Simulation summary

formula, system, functional, remark, result
α-cristobalite SiO2(101) slab with single (Q3) silanols at a coverage of 4.9 nm⁻², "O atom (in C6H18N3O3Sn; bonded to H and O; donating an H bond to O) of the adsorbed product of the step O-Sn(NMe2)3* + O3 → O-Sn(NMe2)2(NMeCH2-OOOH)* (earlier: Sn(NMe2)4 binds at O-H and loses NMe2 as HNMe2), adsorbed at an areal density of 0.61/nm²", r2SCAN ΔSCF on r2SCAN+rVV10 geometries, not checked against measurements; the product may have lower forms, initial-state term of ΔE_B(O 1s) relative to O bonded to O in gaseous O3 -1.00 eV
"hydroxylated monoclinic HfO2(-111), with 2.3 terminal OH and 2.3 bridging OH per nm²", "O atom (bonded to H and O, and to Hf of the surface; donating an H bond to O) of intact adsorbed H2O2, coverage 0.76 per nm²", r2SCAN ΔSCF on r2SCAN+rVV10 geometries, not checked against measurements, initial-state part of the O 1s shift (relative to O bonded to H and O in gaseous H2O2) 0.26 eV
bare Si(100) slab with p(2×2) dimer buckling, "O atom (bonded to C, and to Si of the surface; O-C 1.20 Å, O-surface Si 1.95 Å) of intact adsorbed Mo(CO)6, adsorbed at an areal density of 0.85/nm²", r2SCAN ΔSCF on r2SCAN+rVV10 geometries, "not checked against measurements; at best metastable, as a reacted form is lower", initial-state part of the O 1s shift (relative to O bonded to C in gaseous hexacarbonylmolybdenum) 0.84 eV
bare α-Al2O3(0001), "surface O atom (bonded to 3 Al, and to Mo of the adsorbate; 0.2 Å below the adsorbate-free surface's top heavy atom) beside the adsorbed product of the step MoF6 → MoF5* + F*, coverage 0.73 per nm²", r2SCAN ΔSCF on r2SCAN+rVV10 geometries, "its lab check passed, but had no case like this; the product may have lower forms", initial-state contribution to the O 1s core-level shift relative to the substrate peak 1.79 eV
clean (0001) surface of β-Si3N4, "O atom (bonded to O, and to N of the surface) of intact adsorbed O2, adsorbed at an areal density of 0.67/nm²", r2SCAN ΔSCF on r2SCAN+rVV10 geometries, "not checked against measurements; the surface is metastable, as it has a lower form; at best metastable, as a reacted form is lower", initial-state O 1s chemical shift referenced to O bonded to 2 H atoms in the free H2O molecule 3.91 eV
SiO2 on 4H-SiC(11-20), O atom (bonded to 3 Si at 1.81 to 1.85 Å; 4.5 Å from the defect's centre; 0.5 Å into the amorphous SiO2 from the interface) at an O vacancy (charge +1; spin moment 1 μB; 0.6 Å into the amorphous SiO2 from the interface) in a stack, PBEsol ΔSCF on HSE06 geometries, atoms' shifts narrowly missed their lab check; one small model of the interface, "initial-state (IS) core-level shift ΔE_IS of O 1s, with the mean binding energy inside the defect-free amorphous SiO2 taken as zero 2.81 eV; O 1s final-state shift, referenced to the mean peak position in the interior of the pristine amorphous SiO2 -1.35 eV"
bare amorphous InGaZnO4, "surface O atom (bonded to Ga, and to Mo of the adsorbate; 0.2 Å below the adsorbate-free surface's top heavy atom) beside intact adsorbed MoF6, coverage 0.86 per nm²", r2SCAN ΔSCF on r2SCAN+rVV10 geometries, "its lab check passed, but had no case like this; one small patch, and a learned potential made the glass; partly dissociated, with a bond stretched by over 18%; a bond of the surface opens", initial-state contribution to the O 1s core-level shift relative to the substrate peak 1.97 eV
aluminum-doped HfO2/SiO2 on (001) silicon, O atom (bonded to 2 Si at 1.63 to 1.65 Å with an angle of 147°; 1.6 Å from the defect's centre; 0.1 Å into the Si from the Si/SiO2 interface at the channel's upper face) at a Si dangling bond (backed by two Si and one O) (charge 0; spin moment 1 μB; 0.6 Å into the Si from the Si/SiO2 interface at the channel's upper face) in a stack, PBEsol ΔSCF on HSE06 geometries, atoms' shifts narrowly missed their lab check; one small model of the interface; includes this model's interface dipole, initial-state part of the O 1s shift (relative to the mean line inside the amorphous SiO2 on the channel's upper face without the defect) 0.10 eV; final-state (screening) part of the O 1s shift (relative to the mean line inside the amorphous SiO2 on the channel's upper face without the defect) -1.25 eV
SiO2 on Si(001) (model 2), O atom (bonded to 2 Si at 1.63 to 1.66 Å with an angle of 141°; 2.9 Å from the defect's centre; 0.7 Å into the Si from the interface) at interstitial H (charge 0; spin moment 1 μB; 0.1 Å into the Si from the interface) in a stack, PBEsol ΔSCF on HSE06 geometries, atoms' shifts narrowly missed their lab check; one small model of the interface; includes this model's interface dipole, "initial-state (IS) core-level shift ΔE_IS of O 1s, with the mean binding energy inside the defect-free amorphous SiO2 taken as zero 0.08 eV; O 1s final-state shift, referenced to the mean peak position in the interior of the pristine amorphous SiO2 -1.33 eV"
bare (110) face of NiAl, "O atom (in C3NiO3; bonded to C; O-C 1.14 Å) of reacted Ni(CO)4 (split into C3NiO3 (on Al and Ni) and CO (on Ni)), adsorbed at an areal density of 1.08/nm²", r2SCAN ΔSCF on r2SCAN+rVV10 geometries, not checked against measurements; other products may be lower, "O 1s BE shift, initial-state part (adsorbate-free surface WF added, reference: O bonded to C in gas-phase Ni(CO)4) 0.03 eV"
Si0.75Ge0.25(110)/SiO2 heterostructure with the Si0.75Ge0.25 epitaxially strained to Si, O atom (bonded to 2 Si at 1.61 Å with an angle of 142°; 4.1 Å from the defect's centre; 3.6 Å into the amorphous SiO2 from the interface) at a Si dangling bond (backed by three O) (charge 0; spin moment 1 μB; 4.3 Å into the amorphous SiO2 from the interface) in a stack, PBEsol ΔSCF on HSE06 geometries, atoms' shifts narrowly missed their lab check; one small model of the interface, "initial-state (IS) core-level shift ΔE_IS of O 1s, with the mean binding energy inside the defect-free amorphous SiO2 taken as zero -0.02 eV; O 1s final-state shift, referenced to the mean peak position in the interior of the pristine amorphous SiO2 -0.13 eV"
bare Ge(100) slab with p(2×2) dimer buckling, "O atom (bonded to Mo) of intact adsorbed MoO2Cl2, adsorbed at an areal density of 0.78/nm²", r2SCAN ΔSCF on r2SCAN+rVV10 geometries, not checked against measurements, initial-state part of BE(O 1s) − BE(1s of Mo-bonded O in MoO2Cl2 gas) -0.15 eV
(0001)-oriented hexagonal La2O3 with a hydroxylated surface carrying 10.0 OH sites per nm², "surface O atom (bonded to 2 H and 2 La; donating an H bond to O, donating an H bond to S; 0.1 Å above the adsorbate-free surface's top heavy atom) beside reacted EtSH (split into C2H5S (on La) and H (on O)), adsorbed at an areal density of 0.83/nm²", r2SCAN ΔSCF on r2SCAN+rVV10 geometries, "its lab check passed, but had no case like this; one of several forms of this termination; the surface is metastable, as it has a lower form; the substrate's O line converged slowly; other products may be lower", initial-state contribution to the O 1s core-level shift relative to the substrate peak 2.23 eV
"hydroxylated monoclinic ZrO2(-111), with 4.5 bridging OH per nm²", "surface O atom (bonded to O and 3 Zr; 1.1 Å below the adsorbate-free surface's top heavy atom) beside reacted F2 (split into 2 × F (on Zr)), coverage 0.75 per nm²", r2SCAN ΔSCF on r2SCAN+rVV10 geometries, "its lab check passed, but had no case like this; other products may be lower", initial-state contribution to the O 1s core-level shift relative to the substrate peak 2.37 eV